Calculated properties

Calculations on K₂OsCOBr₅(100) in No. 62 (top layer O, then Br, C and OsBr₂, from the bulk band edges) with r²SCAN+rVV10 yield an ionization energy of 6.45 eV. With r²SCAN with HSE06 band edges, we obtain for the point defect N_O in Ba₂SrTeO₆ in No. 148 (in the growth environment that most promotes this defect) a formation energy with Fermi level in mid gap of 3.48 eV.